Calculated properties

crystal & symmetry & system & theory & surface energy [J/m²] \\
\hline
orthorhombic Mo$_{2}$B$_{3}$(101) surface & Cmcm, no. 63 & - & DFT (r2SCAN) & 1.86 \\
Hf3ZrN4 & P-6m2 & (10-10) surface & DFT (r2SCAN) & 2.22 \\
tetragonal BiScO$_{4}$(100) surface & I4$_{1}$md, no. 109 & - & DFT (r2SCAN) & 1.02 \\
Cu2HgSiTe2Se2 & Fmm2 & (001) surface & r2SCAN+rVV10 & 0.45 \\